DFT results

Within r²SCAN, a neutral Hf vacancy (6-fold site) in Hf3Co3Ga (Cmcm) (42-atom cell, from the pure elements) is found to have a formation enthalpy of 3.54 eV. Within PBEsol, a neutral W-on-Ti antisite in TiW6 (R-3m) (28-atom cell, Ti-rich) (remark: doubtful) is found to have a formation enthalpy of 0.55 eV. A neutral Ni-on-Ga antisite defect (next to 3 Ni and 3 Pd) in Ga2La2NiPd3 (P3m1, trigonal) (32-atom cell, from the pure elements) was studied in HSE06 (remark: doubtful: it includes the strain energy of another functional's geometry), where its formation enthalpy equals 1.36 eV. Within r²SCAN, a neutral O interstitial in Sr4TiCoO8 (Cmmm) (28-atom cell, from the pure elements) is found to have a formation enthalpy of 0.79 eV. Within BEEF-vdW, a neutral Pt-site vacancy in Cu5MnPt2 (Pbam, orthorhombic) (32-atom cell, from the pure elements) (remark: doubtful: it includes the strain energy of another functional's geometry) is found to have a formation enthalpy of 1.75 eV. A neutral Sb-site vacancy in AgCu2SbTe4 (I-42m, tetragonal) (40-atom cell, from the pure elements) was studied in PBEsol, where its formation enthalpy equals 1.44 eV. A neutral Nb vacancy in NbV4In (F-43m) (24-atom cell, from the pure elements) was studied in r²SCAN, where its formation enthalpy equals 3.31 eV. A neutral Cu vacancy in MgH6Cu3O6Cl2 (P-3m1) (36-atom cell, from the pure elements) was studied in r2SCAN+D4 (remark: doubtful: it includes the strain energy of another functional's geometry), where its formation enthalpy equals 3.29 eV. Within r2SCAN+rVV10, a neutral In vacancy (site 1 of 3) in Y2Sc2In3N7 (R3m) (42-atom cell, from the pure elements) is found to have a formation enthalpy of 6.05 eV. A neutral S-site vacancy (6-fold site) in BiCuS3Sr (Cmcm, orthorhombic) (36-atom cell, from the pure elements) was studied in PBEsol, where its formation enthalpy equals 2.46 eV. A neutral Rh-site vacancy in Ca6PtRh (P-31c, trigonal) (32-atom cell, from the pure elements) was studied in r2SCAN+SOC (remark: doubtful: it includes the strain energy of another functional's geometry), where its formation enthalpy equals 0.99 eV. A neutral Zr vacancy in Hf3ZrC2Te2 (P3m1) (32-atom cell, from the pure elements) was studied in PBEsol, where its formation enthalpy equals 4.21 eV. Within LDA, a neutral Al vacancy (site 3 of 4) in Al (P31m) (54-atom cell, from the pure elements) (remark: doubtful: it includes the strain energy of another functional's geometry) is found to have a formation enthalpy of 0.73 eV. Within HSE06, a neutral Ni-site vacancy (next to 8 Ir and 4 Ni) in Ir4Ni5 (I4/mmm, tetragonal) (27-atom cell, Ni-rich) (remark: doubtful: it includes the strain energy of another functional's geometry) is found to have a formation enthalpy of 1.33 eV. Within HSE06, the neutral Y self-interstitial in BiC4Y8 (C2/m, monoclinic) (26-atom cell, from the pure elements) (remark: doubtful: it includes the strain energy of another functional's geometry) is found to have a formation enthalpy of 3.48 eV. Within LDA, a neutral P-on-Ga antisite defect (next to 4 P) in AlGa3P3Sb (R3m, rhombohedral) (32-atom cell, from the pure elements) (remark: doubtful: it includes the strain energy of another functional's geometry) is found to have a formation enthalpy of 2.19 eV. The neutral N self-interstitial in CrN2 (chromium dinitride) (P-6m2, hexagonal) (36-atom cell, N-rich) was studied in LDA (remark: doubtful: it includes the strain energy of another functional's geometry), where its formation enthalpy equals 6.35 eV. A neutral Sc-on-Ir antisite defect in CuIrSc2 (P4/mmm, tetragonal) (32-atom cell, from the pure elements) was studied in MACE-MPA-0 (machine-learned potential), where its formation enthalpy equals 2.84 eV. Within OFR2, a neutral As-site vacancy (next to 4 Al and 2 Ga) in Al6As4GaP3 (P-1, triclinic) (28-atom cell, from the pure elements) (remark: doubtful: it includes the strain energy of another functional's geometry) is found to have a formation enthalpy of 0.56 eV. Within r2SCAN+D3(BJ)-ATM, a neutral Mg-site vacancy (site 1 of 2) in AgIn5Mg4 (P4/mmm, tetragonal) (40-atom cell, from the pure elements) (remark: doubtful: it includes the strain energy of another functional's geometry) is found to have a formation enthalpy of 0.63 eV. Within PBEsol, a neutral Co interstitial in Sc3RuCoGa4 (P3) (27-atom cell, from the pure elements) is found to have a formation enthalpy of 1.58 eV. Within rev-vdW-DF2, a neutral La vacancy in CsCl-type LaIn (Pm-3m) (32-atom cell, In-rich) (remark: doubtful: it includes the strain energy of another functional's geometry) is found to have a formation enthalpy of 1.02 eV. A neutral Ga-on-Y antisite in YZn6Ga2 (P4/mmm) (36-atom cell, from the pure elements) was studied in AM05 (remark: doubtful: it includes the strain energy of another functional's geometry), where its formation enthalpy equals 3.16 eV. A neutral Cd-site vacancy (site 2 of 4) in Cd4S4TeZn (Cm, monoclinic) (30-atom cell, from the pure elements) was studied in LDA (remark: doubtful: it includes the strain energy of another functional's geometry), where its formation enthalpy equals 1.77 eV. Within PBEsol, a neutral Ag-on-Zn antisite in MgAg3ZnGa (P21/m) (36-atom cell, from the pure elements) is found to have a formation enthalpy of 0.00 eV. Within SevenNet-l3i5 (machine-learned potential), a neutral O vacancy (site 4 of 6) in LaTa3O9 (Pnma) (52-atom cell, from the pure elements) is found to have a formation enthalpy of 4.90 eV. Within PBEsol, a neutral Y-on-Pt antisite defect (next to 3 Ga, 1 Pd, 3 Pt and 4 Y) in Ga2PdPt3Y2 (P3m1, trigonal) (32-atom cell, from the pure elements) is found to have a formation enthalpy of 2.26 eV. A neutral O vacancy (site 2 of 4) in Lu2Si2O7 (P41212) (44-atom cell, from the pure elements) was studied in PBEsol+D3 (remark: doubtful: it includes the strain energy of another functional's geometry), where its formation enthalpy equals 6.34 eV. A neutral Si-site vacancy in Ba2PtSi (R3m, rhombohedral) (28-atom cell, from the pure elements) was studied in r²SCAN, where its formation enthalpy equals 1.36 eV. A neutral Nb-site vacancy in AlCNbTi (P-3m1, trigonal) (32-atom cell, from the pure elements) was studied in PBEsol, where its formation enthalpy equals 4.47 eV. Within PBEsol, a neutral vanadium-on-Ti antisite defect (6-fold site) in C2Ti3V (P63/mmc, hexagonal) (48-atom cell, from the pure elements) (remark: doubtful: the cells may differ in a second way, such as a distortion that only some of them made, so their differences needn't come from the stated change) is found to have a formation enthalpy of 0.32 eV. The neutral Sb self-interstitial in In2PSb (P3m1, trigonal) (36-atom cell, from the pure elements) was studied in r2SCAN+D3(BJ) (remark: doubtful: it includes the strain energy of another functional's geometry), where its formation enthalpy equals 2.20 eV.